r2SCAN predicts that H6VY (C2/m) has a magnetic moment of 0.00 μ_B/atom.
r2SCAN predicts that Co2Mn10S7 (P-4m2) has an E_form of -0.76 eV/atom.
Boltzmann equation in PET-MAD, on a structure that the potential relaxed and DFT didn't predicts that CsCu3O2 (P-3m1) (temperature: 300) has a mean phonon thermal conductivity κph at 300 K from the Peierls-Boltzmann equation with a learned interatomic potential of 1.18 W/(m·K), a phonon thermal conductivity in the direction of highest conductivity at 300 K from Boltzmann transport calculations with an ML potential of 1.48 W/(m·K), a smallest eigenvalue of κ_lat (ML potential, phonon BTE, T = 300 K) of 0.58 W/(m·K), a lattice thermal conductivity anisotropy ratio κ_max/κ_min at 300 K (BTE, machine-learned potential) of 2.55, a mean phonon thermal conductivity κph at 300 K for isotopically pure material (Boltzmann transport, machine-learned force field) of 1.19 W/(m·K) and an average phonon broadening relative to mode frequency at 300 K from the BTE with a machine-learning force field of 4.00 %.
r2SCAN gives S14Se10Te6W15 (P3) a calculated Kane energy parameter of the lowest vertical band-to-band transition of 0.03 eV.
G0W0 from r²SCAN, with spin-orbit coupling where it matters, averaged at 300 K, over all directions gives NaNbS2 (P6_3/mmc) a G0W0 avg. electron mass m* of 0.67 mₑ.
r²SCAN+rVV10 gives S2W (P31m) a magnetic moment of 0.00 μ_B/atom.
isotropic Eliashberg theory in r²SCAN predicts that Ba3O2 (P4/nmm) (spin-orbit: if heavy) has a r2SCAN-based isotropic Migdal–Eliashberg critical temperature corrected for spin-orbit interaction where applicable of 0.2 K.
anisotropic Eliashberg theory in r²SCAN predicts that Al2GaMoNb4 (I4/mcm) has a Tc (anisotropic Eliashberg, r2SCAN, any SOC correction included) of 0.7 K.
HSE06 gives Ba3Al2ThO8 (Pc) a calculated band gap of 5.82 eV.
strained cells' stresses (r²SCAN+rVV10) gives HfSe3Sn (Pnma) (temperature: 600, bands: hse06, carriers: electrons, doping: 19) a P-wave modulus M as provided to AMSET of 52 GPa.
Boltzmann equation in r²SCAN gives ZnO (P63mc) a relative coherence contribution to the lattice thermal conductivity at 300 K (BTE, r2SCAN) of 0.84 %, a lattice thermal conductivity anisotropy ratio κ_max/κ_min at 300 K (BTE, r2SCAN) of 1.01, a minimum principal component of κph(300 K) from the BTE at the r²SCAN level of 36.90 W/(m·K), a r2SCAN BTE mode-averaged phonon linewidth normalized by frequency at 300 K of 0.74 % and an orientation-averaged phonon thermal conductivity at 300 K from r²SCAN Boltzmann transport calculations of 37.23 W/(m·K). Experimentally, ZnO (wurtzite, P63mc) has a thermal conductivity of 0.54 W/(cm K), or 54 W/(m K) (300 K).
strained cells' stresses (r²SCAN+rVV10) predicts that AgInS2 (P-4m2) (temperature: 600, bands: hse06, carriers: holes, doping: 19) has a P-wave modulus M as provided to AMSET of 82 GPa.